Calculated properties

Formula & Space group & Functional & Energy of the dominant peak in the electron energy-loss spectrum from time-dependent DFT [eV] \\
\hline
radium bismuth sulfide Ra4BiS5 & I4/m, no. 87 & time-dependent LDA & 22.5 \\
intermetallic Ir3Pt2Be3 & P4/mmm, no. 123 & time-dependent r2SCAN & 29.5 \\
Li2MgSiS4 & Pnma & time-dependent r2SCAN & 18.3 \\
potassium magnesium chloride KMgCl3 & Pm-3m, no. 221 & time-dependent r2SCAN & 22.6 \\
RbGdCl4 & P2/c & time-dependent LDA & 21.4 \\
lithium aluminum sulfide LiAlS4 & P21/c, no. 14 & time-dependent LDA & 20.4 \\
HfMnB4 & P6/mmm & time-dependent LDA & 24.0 \\
indium tantalum chloride In2TaCl6 & I4/mmm, no. 139 & time-dependent LDA & 20.1 \\
OsB2 & P63/mmc & time-dependent LDA & 28.6 \\
intermetallic Li2Mo3Ir15 & Cmmm, no. 65 & time-dependent r2SCAN & 30.6 \\
Li3AlICl5 & R3, no. 146 & time-dependent LDA & 18.6 \\
SbCl3 & P63/m, no. 176 & time-dependent LDA & 19.5 \\